{"formula": "Pnma GdAlO3(110) on R-3c LaAlO3(0001), fit 3", "xc": "r2SCAN+rVV10", "interfacial work of separation [J/m2]": 4.13, "smallest cross-interface atomic separation [angstrom]": 1.88, "interface dipole [eV]": 0.326}
{"formula": "film of hexagonal LaGa2(10-11) on zinc-blende BN(110)", "xc": "r2SCAN+rVV10", "remark": "this method failed a lab check: work of separation", "interfacial work of separation [J/m2]": 1.01}
{"formula": "film of L-Mg2NF(001) on orthorhombic CsPbBr3(010)", "xc": "r2SCAN+rVV10", "interfacial work of separation [J/m2]": 0.653, "smallest cross-interface atomic separation [angstrom]": 2.72, "interface dipole [eV]": -1.21}
{"formula": "film of tetragonal TaAs(103) on cubic VN(100)", "xc": "r2SCAN+rVV10", "interfacial work of separation [J/m2]": 1.23, "smallest cross-interface atomic separation [angstrom]": 2.13, "contact potential difference V_CPD [eV]": 1.18}
{"formula": "film of monoclinic MgWO4(010) on columbite-type MgNb2O6(010)", "xc": "r2SCAN+rVV10", "interfacial work of separation [J/m2]": 1.99, "smallest cross-interface atomic separation [angstrom]": 2.07, "interface dipole [eV]": -0.961}
{"formula": "film of B1 NaH(100) on tetragonal Sr4P2O(001)", "xc": "r2SCAN+rVV10", "interfacial work of separation [J/m2]": 0.367, "smallest cross-interface atomic separation [angstrom]": 2.64, "interface dipole [eV]": -0.619}
{"formula": "film of hexagonal Mg(0001) on cubic BaMoO3(111)", "xc": "r2SCAN+rVV10", "interfacial work of separation [J/m2]": 1.58, "smallest cross-interface atomic separation [angstrom]": 2.24, "contact potential difference V_CPD [eV]": -0.134}
{"formula": "film of rhombohedral Sb(0001) on NaCl-type HgPo(100)", "xc": "r2SCAN+rVV10", "interfacial work of separation [J/m2]": 0.452, "smallest cross-interface atomic separation [angstrom]": 3.27, "contact potential difference V_CPD [eV]": -0.518}
{"formula": "film of cubic SrS(100) on cubic ZnTe(100)", "xc": "r2SCAN+rVV10", "interfacial work of separation [J/m2]": 0.690, "smallest cross-interface atomic separation [angstrom]": 2.36, "interface dipole [eV]": -1.72}
{"formula": "Ru(0001) coating on HfN(001) (rock salt structure)", "xc": "r2SCAN+rVV10", "interfacial work of separation [J/m2]": 3.87, "work of adhesion Wad (at most 2γ_metal) [J/m2]": 3.87, "Young's contact angle [°]": 78.8, "equilibrium interfacial distance d0 [angstrom]": 2.33}
{"formula": "film of hexagonal BeO(10-10) on tetragonal Rb2CaH4(001)", "xc": "r2SCAN+rVV10", "interfacial work of separation [J/m2]": 0.690, "smallest cross-interface atomic separation [angstrom]": 1.75, "interface dipole [eV]": 2.71}
{"formula": "film of hexagonal BeO(11-20) on rhombohedral CdCN2(11-20)", "xc": "r2SCAN+rVV10", "interfacial work of separation [J/m2]": 0.673, "smallest cross-interface atomic separation [angstrom]": 1.82, "interface dipole [eV]": 0.471}
{"formula": "film of cubic NbC(100) on monoclinic Ni3Sn4(001), lattice match 2", "xc": "r2SCAN+rVV10", "interfacial work of separation [J/m2]": 1.71, "smallest cross-interface atomic separation [angstrom]": 1.94, "contact potential difference V_CPD [eV]": -0.693}
{"formula": "film of cubic LiZn(100) on rhombohedral GaBO3(10-11)", "xc": "r2SCAN+rVV10", "remark": "this method failed a lab check: work of separation", "interfacial work of separation [J/m2]": 1.46}
{"formula": "Im-3m W(110) on P42/nmc ZrO2(100)", "xc": "r2SCAN+rVV10", "remark": "this method failed a lab check: work of separation", "interfacial work of separation [J/m2]": 1.96}
{"formula": "film of TiO2(110) (P4_2/mnm) on tetragonal BaAl2Te4(100)", "xc": "r2SCAN+rVV10", "interfacial work of separation [J/m2]": 0.252, "smallest cross-interface atomic separation [angstrom]": 2.88, "interface dipole [eV]": -0.238}
{"formula": "film of face-centered cubic Pt(110) on cubic La2Hf2O7(110)", "xc": "r2SCAN+rVV10", "remark": "this method failed a lab check: work of separation", "interfacial work of separation [J/m2]": 1.25}
{"formula": "P-3m1 La2O3(01-11) on P4/nmm LaOF(101), fit 2", "xc": "r2SCAN+rVV10", "interfacial work of separation [J/m2]": 1.20, "smallest cross-interface atomic separation [angstrom]": 2.41, "interface dipole [eV]": -0.838}
{"formula": "film of scheelite-type CaWO4(001) on tetragonal ZnP2(001)", "xc": "r2SCAN+rVV10", "interfacial work of separation [J/m2]": 0.600, "smallest cross-interface atomic separation [angstrom]": 2.13, "interface dipole [eV]": -0.593}
{"formula": "film of cubic CaSe(100) on trigonal Se(10-10)", "xc": "r2SCAN+rVV10", "interfacial work of separation [J/m2]": 0.391, "smallest cross-interface atomic separation [angstrom]": 3.07, "interface dipole [eV]": -0.237}
{"formula": "Fm-3m PbS(100) on Fm-3m CrN(100)", "xc": "r2SCAN+rVV10", "interfacial work of separation [J/m2]": 1.01, "smallest cross-interface atomic separation [angstrom]": 2.70, "interface dipole [eV]": -0.609}
{"formula": "film of orthorhombic ZnCl2(110) on cubic ZnGa2O4(111)", "xc": "r2SCAN+rVV10", "interfacial work of separation [J/m2]": 1.47, "smallest cross-interface atomic separation [angstrom]": 1.99, "interface dipole [eV]": 1.91}
{"formula": "film of cubic LiCl(100) on rhombohedral KPrO2(10-14), lattice match 2", "xc": "r2SCAN+rVV10", "interfacial work of separation [J/m2]": 0.430, "smallest cross-interface atomic separation [angstrom]": 1.81, "interface dipole [eV]": 0.960}
{"formula": "film of eulytine-type Bi4Ge3O12(100) on TiO2(112) (I4_1/amd)", "xc": "r2SCAN+rVV10", "interfacial work of separation [J/m2]": 0.917, "smallest cross-interface atomic separation [angstrom]": 1.75, "interface dipole [eV]": -0.434}
{"formula": "P63/mmc Pt2B(0001) on Pna21 ZnSiN2(120)", "xc": "r2SCAN+rVV10", "remark": "this method failed a lab check: work of separation", "interfacial work of separation [J/m2]": 3.02}
{"formula": "film of hexagonal Ru(10-11) on orthorhombic NiGe(001)", "xc": "r2SCAN+rVV10", "interfacial work of separation [J/m2]": 3.91, "smallest cross-interface atomic separation [angstrom]": 2.32, "contact potential difference V_CPD [eV]": 0.447}
{"formula": "film of face-centered cubic Pt(100) on orthorhombic Y3Ge5(011), lattice match 2", "xc": "r2SCAN+rVV10", "interfacial work of separation [J/m2]": 4.15, "smallest cross-interface atomic separation [angstrom]": 2.40, "contact potential difference V_CPD [eV]": 1.38}
{"formula": "film of cubic NaF(100) on t-HfO2(001)", "xc": "r2SCAN+rVV10", "interfacial work of separation [J/m2]": 0.604, "smallest cross-interface atomic separation [angstrom]": 2.06, "interface dipole [eV]": -2.21}
{"formula": "Fm-3m Pt(111) on I41/a CaWO4(101)", "xc": "r2SCAN+rVV10", "remark": "this method failed a lab check: work of separation", "interfacial work of separation [J/m2]": 0.798}
{"formula": "film of cubic CdSe(110) on tetragonal CdZnTe2(112) [zincblende (110)]", "xc": "r2SCAN+rVV10", "interfacial work of separation [J/m2]": 0.869, "smallest cross-interface atomic separation [angstrom]": 2.46, "interface dipole [eV]": -0.0155}
{"formula": "film of orthorhombic SrSnO3(010) on cubic CaS(100)", "xc": "r2SCAN+rVV10", "interfacial work of separation [J/m2]": 2.04, "smallest cross-interface atomic separation [angstrom]": 2.40, "interface dipole [eV]": -0.132}
{"formula": "film of cubic HfC(100) on hexagonal Ru(0001)", "xc": "r2SCAN+rVV10", "interfacial work of separation [J/m2]": 3.37, "smallest cross-interface atomic separation [angstrom]": 2.15, "contact potential difference V_CPD [eV]": -0.958}